- Tl2Ba2O5 in Ima2, +2.4% (001) biaxial strain: HSE06 hybrid DFT energy relative to the unstrained cell 9.325 meV/atom, mean in-plane stress, positive in tension 3.332 GPa
- ZrSe5 in Cmcm, uniaxial [001] strain of -0.8%: r2SCAN+D3(BJ)-ATM energy relative to the unstrained cell 0.379 meV/atom, uniaxial stress, positive in tension -0.588 GPa
- layered hexagonal MoMgN2, uniaxial [0001] strain of -2%: DFT (PBEsol) energy relative to the unstrained cell 6.401 meV/atom, uniaxial stress, positive in tension -10.56 GPa
- ordered Ga0.4Al0.6N in I4/mmm, sheared by +1.2% between the [110] and [001] axes: r2SCAN meta-GGA energy relative to the unstrained cell 1.140 meV/atom, shear stress 3.440 GPa
- α-Co in P63/mmc, sheared by +3% between the [1-100] and [0001] axes: EAM (force field) energy relative to the unstrained cell 1.922 meV/atom, shear stress 1.926 GPa
- W3SiGe5 in C2, sheared by +3.6% between the [001] and [010] axes: r2SCAN meta-GGA energy relative to the unstrained cell 6.525 meV/atom, shear stress 3.937 GPa
- BeCu2BrCl3 in Cm, -1.6% biaxial strain in the (010) plane: PET-OMat-S (machine-learned potential) energy relative to the unstrained cell 1.807 meV/atom, mean in-plane stress, positive in tension -0.825 GPa
- AlGa3P2Sb2 in P3m1, uniaxial [11-20] strain of -1%: PET-OMat-S (machine-learned potential) energy relative to the unstrained cell 0.667 meV/atom, uniaxial stress, positive in tension -0.850 GPa
- Al2InAs3 in Imm2, -3.6% biaxial strain in (001), no Poisson relaxation: GFN1-xTB (tight binding) energy relative to the unstrained cell 26.84 meV/atom, mean in-plane stress, positive in tension -5.553 GPa
- NbBiO4 in Cmc21, uniaxially strained by +2.25% along [010], zero transverse strain: SevenNet-0 (machine-learned potential) energy relative to the unstrained cell 1.621 meV/atom, uniaxial stress, positive in tension 1.540 GPa
- Ca2BaP2 in P-3m1, uniaxial [11-20] strain of -1.5%: SCAN energy relative to the unstrained cell 1.233 meV/atom, uniaxial stress, positive in tension -0.876 GPa
- RbCdSbBr3Cl3 in P1, +1.6% uniaxial strain along [100], other dimensions held: BLYP energy relative to the unstrained cell 0.741 meV/atom, uniaxial stress, positive in tension 0.352 GPa
- AlGaTeS in P3m1, -2.4% (0001) biaxial strain: PET-OMAD-S+D3(BJ) (machine-learned potential) energy relative to the unstrained cell 9.199 meV/atom, mean in-plane stress, positive in tension -2.670 GPa
- corundum-type In2S3, sheared by +1.5% between the [0001] and [1-100] axes: DFT (PBEsol) energy relative to the unstrained cell 0.311 meV/atom, shear stress 0.302 GPa
- MgIr2Sn2 in P-3m1, +1.5% biaxial strain in the (11-20) plane: PET-OMat-S (machine-learned potential) energy relative to the unstrained cell 5.338 meV/atom, mean in-plane stress, positive in tension 2.864 GPa
- B2NP in P3m1, +2% (10-10) biaxial strain: optB88-vdW energy relative to the unstrained cell 11.84 meV/atom, mean in-plane stress, positive in tension 10.09 GPa
- Ti2GaGe3 in Amm2, +0.8% biaxial strain in the (001) plane: HSEsol energy relative to the unstrained cell 2.000 meV/atom, mean in-plane stress, positive in tension 2.534 GPa
- Mo8W in I4/mmm, +1.2% (100) biaxial strain: EAM (force field) energy relative to the unstrained cell 7.149 meV/atom, mean in-plane stress, positive in tension 6.011 GPa
- ordered ZnSe0.8Te0.2 in I-4m2, -2% (100) biaxial strain: DFT (PBEsol) energy relative to the unstrained cell 6.792 meV/atom, mean in-plane stress, positive in tension -2.342 GPa
- bismuthinite (Bi2S3) in Pnma, -0.8% uniaxial strain along [001]: rVV10 energy relative to the unstrained cell 0.268 meV/atom, uniaxial stress, positive in tension -0.415 GPa
- In4GaSb5 in Imm2, +2.4% biaxial strain in the (001) plane, other dimensions held: DFT-LDA energy relative to the unstrained cell 11.65 meV/atom, mean in-plane stress, positive in tension 2.272 GPa
- ordered Cd0.6Zn0.4Te in R3m, uniaxial [11-20] strain of +3%: r2SCAN meta-GGA energy relative to the unstrained cell 4.029 meV/atom, uniaxial stress, positive in tension 1.309 GPa
- AlGa4P2As3 in R3m, +3% (0001) biaxial strain: GFN1-xTB (tight binding) energy relative to the unstrained cell 16.07 meV/atom, mean in-plane stress, positive in tension 3.555 GPa
- InSbSeTe2 in C2/m, uniaxial [010] strain of +3%: r2SCAN+D3(BJ) energy relative to the unstrained cell 4.580 meV/atom, uniaxial stress, positive in tension 1.588 GPa
- CdPb2I6 in P-31m, -1.5% (0001) biaxial strain: DFT-LDA energy relative to the unstrained cell 2.011 meV/atom, mean in-plane stress, positive in tension -0.578 GPa
- BeCdO2 in I-42d, -1% uniaxial strain along [100]: r2SCAN meta-GGA energy relative to the unstrained cell 0.459 meV/atom, uniaxial stress, positive in tension -1.360 GPa
- CoPS in Pmn21, uniaxially strained by +2% along [100], zero transverse strain: PET-OMat-S (machine-learned potential) energy relative to the unstrained cell 3.985 meV/atom, uniaxial stress, positive in tension 4.639 GPa
- K2S2O5 in P21/m, -0.75% biaxial strain in the (001) plane: DFT (PBEsol) energy relative to the unstrained cell 0.325 meV/atom, mean in-plane stress, positive in tension -0.393 GPa
- ordered GaSe0.5S0.5 in R3m, uniaxial [1-100] strain of +0.5%: rVV10 energy relative to the unstrained cell 0.158 meV/atom, uniaxial stress, positive in tension 0.421 GPa
- Al3Ga2InAs4Sb2 in Cm, uniaxially strained by +3% along [100], zero transverse strain: r2SCAN meta-GGA energy relative to the unstrained cell 8.327 meV/atom, uniaxial stress, positive in tension 3.368 GPa
- zinc-blende BeSe in F-43m, +1% biaxial strain in the (001) plane, other dimensions held: DFT (PBEsol) energy relative to the unstrained cell 1.793 meV/atom, mean in-plane stress, positive in tension 1.769 GPa
- ZnMgSSe in P-4m2, +2% (001) biaxial strain: r2SCAN+D4 energy relative to the unstrained cell 3.606 meV/atom, mean in-plane stress, positive in tension 1.256 GPa